We ran r2SCAN on P at the Rh(111)/3C-SiC(111) coincidence interface with Si-terminated SiC (substitution at the most open Rh site, coverage one solute per 0.75 nm², 4 and 3 surface cells matched, relative rotation 30°, SiC strained 0.7% and 0.7%) (remark: not checked against measurements; an idealized interface, with no sites tried inside the SiC) and found that its segregation energy from a substitutional site in bulk Rh (negative if bound) is -0.44 eV. We ran B3LYP-D4/C-PCM on aqueous Si(OH)3-OB(OH)3⁻ (prior to attack on the bond marked by the dash) (remark: continuum solvation is poor at so high a charge) and found that its Si-O distance (bond to the leaving group) is 1.614 Å. When Li diffusion via vacancies in cubic TaC (tantalum(IV) carbide) in #225 (substitutional on the Ta site, paired with V_Ta) is calculated with PBEsol on r2SCAN geometries (remark: not checked against measurements; the lowest pair isn't fully relaxed; activation energies built on it missed their lab check), the migration barrier (in all three dimensions) is 4.90 eV and the top of the highest hop in which the guest moves (above the lowest guest-vacancy pair) is 2.08 eV. When wurtzite AlN with Ga on 4.17% of the cation sites and La on 4.17% of the cation sites (stress-free, one quasi-random Al44Ga2La2N48 cell) is calculated with LDA (remark: the same calculation in r2SCAN+rVV10 missed its lab check), the electromechanical coupling kt² is 7.5 %. When a recoiling S atom in WS2 (2H polytype, bonded to 3 W, 150-atom cell at 0 K, at r2SCAN+rVV10's lattice, kicked about 3° off the line of one of its bonds, away from that neighbour, 98° from pointing at a bonded neighbour, 133° from the c axis, on a line that passes 0.3 Å from the S atom 4.8 Å ahead, one trajectory after a recoil of 9.95 eV) is calculated with r2SCAN molecular dynamics, the potential energy over the perfect crystal's (at 4.23 fs) is 0.59 eV, the potential energy over the perfect crystal's (at 5.73 fs) is 0.97 eV, the potential energy over the perfect crystal's (at 8.83 fs) is 1.90 eV, the potential energy over the perfect crystal's (at 12.12 fs) is 2.94 eV, the potential energy over the perfect crystal's (at 17.55 fs) is 4.54 eV and the potential energy over the perfect crystal's (at 26.18 fs) is 6.42 eV. When the complex formed by a substitutional Al impurity at the Si site and a substitutional As impurity at the Si site in low quartz (silicon(IV) oxide) (charge +1, spin 1/2, about C1 symmetry, nucleus: O with 1 Si at 1.61 Å and 1 Al at 1.70 Å, 2.72 Å from the atom with the most spin) is calculated with r2SCAN on HSE06 geometries (remark: HSE06, which gave the structure, may spread the hole too far; in a test radical the isotropic part was over 25% off the all-electron value), the isotropic ¹⁷O hyperfine coupling a is -19.5 MHz and the axial ¹⁷O hyperfine coupling b (A∥ = a + 2b) is -22.5 MHz. We ran r2SCAN+rVV10 on polar orthorhombic (Pca21) Hf0.5Zr0.5O2 ((001) thin film, +2% epitaxial strain, one Hf16Zr16O64 SQS supercell, lowest unconstrained path found for ferroelectric switching of 32 f.u.) and found that its volume per cation site (at the transition state) is 34.69 Å³ and its calculated band gap (at the transition state) is 4.68 eV. When the gas-phase dissociative electron attachment e⁻ + Ta(O)H → TaO + H⁻ is calculated with B2GP-PLYP-D3(BJ)//ωB97X-D3(BJ) (remark: not checked against measurements; a ground state's spin is unsure), the thermochemical threshold energy at 0 K is 1.88 eV. When CH3CH2CH2CH3 on Ni/Si-terminated NiSi(111) is calculated with detailed balance with unit sticking on rev-vdW-DF2 (remark: this method missed its lab check on binding energies), the log10 of the desorption rate constant in s⁻¹ (200 °C) is 11.4, the log10 of the desorption rate constant in s⁻¹ (300 °C) is 12.0 and the log10 of the desorption rate constant in s⁻¹ (400 °C) is 12.4. When Ti(OMe)4 adsorbed on bare Rh(111) (non-dissociative adsorption, θ = 1.01 nm⁻²) is calculated with vdW-DF2, the shortest bond from adsorbate Ti to surface Rh is 2.48 Å. We ran PBE0-D3(BJ)//ωB97X-D3(BJ) on the gas-phase ion-pair formation e⁻ + PGMEA → CH3CHOC(O)CH3⁺ + CH2OMe⁻ (rearranged) + e⁻ (parent molecule: 1-methoxy-2-propyl acetate) (remark: not checked against measurements) and found that its thermochemical threshold energy at 0 K is 8.41 eV. We ran a collision-limit estimate on CCSD(T)//PBE0-D3(BJ) on the gas-phase reaction Hf(NMe2)3(OtBu) → Hf(NMe2)3 + OtBu (remark: not checked against measurements) and found that its log10 of an upper bound on the high-pressure rate constant in s⁻¹ (200 °C) is -39.4, its log10 of an upper bound on the high-pressure rate constant in s⁻¹ (300 °C) is -29.1 and its log10 of an upper bound on the high-pressure rate constant in s⁻¹ (400 °C) is -21.9.